Simulation summary

amorphous HfO2 surface bearing 6.7 OH groups per nm², reaction Hf(NMe2)4 → HfC8H24N4(H)* (in which the surface's O-H bond parts, with what it took from the surface in brackets; Hf(NMe2)4 = tetrakis(dimethylamido)hafnium) at a full inhibitor layer of dichlorodimethylsilane (bound by SiMe2Cl2 + H* → SiC2H6Cl* + HCl; 3.3 per nm²), less one molecule per cell,, 10 Pa gas pressure, 1.19 nm² cell; transition-state theory on r2SCAN+rVV10 (remark: not checked against measurements; one patch of a glass that a learned potential made; with estimated vibrations); log₁₀ of the Arrhenius prefactor for the surface reaction starting from the adsorbed state, in s⁻¹, at 250 °C 9.9; base-10 logarithm of the unimolecular rate constant from the adsorbed state in s⁻¹ at 250 °C 2.6
bare copper(111), reaction [C6H6N]* + Ru(EtCp)(dmpd) → dmpd* + [C6H6N]Ru(EtCp) (Ru(EtCp)(dmpd) = (2,4-dimethylpentadienyl)(ethylcyclopentadienyl)ruthenium) at a full inhibitor layer of aniline (bound by aniline → C6H6N* + ½ H2; 5.4 per nm²), 10 Pa gas pressure, 1.48 nm² cell; transition-state theory on r2SCAN+rVV10 (remark: not checked against measurements; a surface atom is drawn up, over an unknown barrier; from a constrained structure, not a true saddle; with estimated vibrations); log₁₀ of the Arrhenius prefactor for the surface reaction starting from the adsorbed state, in s⁻¹, at 250 °C 13.6; base-10 logarithm of the unimolecular rate constant from the adsorbed state in s⁻¹ at 250 °C -25.6
bare W(110), reaction Hf(NMe2)4 → C8H23HfN4* + H* (by C-H scission; Hf(NMe2)4 = tetrakis(dimethylamido)hafnium) at a full inhibitor layer of diethyl disulfide (bound by Et2S2 → 2 C2H5S*; 2.7 per nm²), 1.48 nm² cell, gas at 10 Pa; transition-state theory on r2SCAN+rVV10 (remark: not checked against measurements; the inhibitors move aside, over an unknown barrier; with estimated vibrations); log₁₀ of the Arrhenius prefactor for the surface reaction starting from the adsorbed state, in s⁻¹, at 250 °C 8.5
bare TiN(100), reaction Si2Cl6 → SiCl3* + SiCl3* at a full inhibitor layer of butanethiol (bound by BuSH → C4H9S* + ½ H2; 5.6 per nm²), less one molecule per cell,, 1.78 nm² cell, gas at 10 Pa; transition-state theory on r2SCAN+rVV10 (remark: not checked against measurements; from a constrained structure, not a true saddle; the reference layer relaxed to a lower form; with estimated vibrations); log₁₀ of the Arrhenius prefactor for the surface reaction starting from the adsorbed state, in s⁻¹, at 400 °C 11.8; base-10 logarithm of the unimolecular rate constant from the adsorbed state in s⁻¹ at 400 °C -14.2
bare Ru(0001), reaction RuO4 → RuO3* + O* at a full inhibitor layer of acetic acid (bound by AcOH → C2H3O2* + ½ H2; 7.6 per nm²), 1.57 nm² cell, gas at 10 Pa; transition-state theory on r2SCAN+rVV10 (remark: not checked against measurements; each molecule is taken to wait as the bound ion; from a constrained structure, not a true saddle; the adsorbed precursor is ionized, so this holds only at about one per cell; the inhibitors move aside, over an unknown barrier; the top may be a constrained point on the way into the layer; with estimated vibrations); log₁₀ of the Arrhenius prefactor for the surface reaction starting from the adsorbed state, in s⁻¹, at 250 °C 12.1; base-10 logarithm of the unimolecular rate constant from the adsorbed state in s⁻¹ at 250 °C 2.2